Calculated properties

Task: estimate the r2SCAN molecular dynamics result for one impact of a neutral 6.8 eV Xe atom on clean (111) surface of platinum (incident at 45° from the normal, on a line that passes 1.08 Å from Pt at the top and 1.87 Å from Pt at the top, slab at 0 K, depths below the host's highest atom, negative above it) (remark: one trajectory, not a mean).
Answer: kinetic energy of the projectile (at 1.3 fs) 6.87 eV, kinetic energy of the projectile (at 24 fs) 6.91 eV, kinetic energy of the projectile (at 44.4 fs) 6.92 eV, kinetic energy of the projectile (at 64.8 fs) 6.78 eV, kinetic energy of the projectile (at 85.7 fs) 6.14 eV and kinetic energy of the projectile (at 108.3 fs) 4.75 eV

Task: estimate the r2SCAN molecular dynamics result for one impact of a neutral 15 eV He atom on clean (100) surface of tungsten (incident along the normal, on a line that passes 0.93 Å from W at the top and 1.44 Å from W 1.5 Å below the top, slab at 0 K, depths below the host's highest atom, negative above it) (remark: one trajectory, not a mean).
Answer: kinetic energy of the projectile (at 0.5 fs) 14.97 eV, kinetic energy of the projectile (at 2.9 fs) 14.90 eV, kinetic energy of the projectile (at 5.3 fs) 14.72 eV, kinetic energy of the projectile (at 7.8 fs) 13.91 eV, kinetic energy of the projectile (at 10.5 fs) 8.22 eV and kinetic energy of the projectile (at 13.6 fs) 11.04 eV

Q: What does r2SCAN molecular dynamics give for one impact of a neutral 50 eV Ar atom on (100)-oriented Si slab with a 2×1 reconstruction and every dimer atom singly terminated by Cl (incident at 55° from the normal, on a line that passes 1.76 Å from Cl 1.9 Å above the top and 0.50 Å from Cl 1.9 Å above the top, slab at 0 K, depths below the host's highest atom, negative above it) (remark: one trajectory, not a mean)?
A: The kinetic energy of the projectile (at 0.8 fs) is 50.02 eV, the kinetic energy of the projectile (at 5 fs) is 49.98 eV, the kinetic energy of the projectile (at 9.2 fs) is 49.54 eV, the kinetic energy of the projectile (at 13.4 fs) is 47.83 eV, the kinetic energy of the projectile (at 17.8 fs) is 45.01 eV and the kinetic energy of the projectile (at 22.2 fs) is 44.34 eV.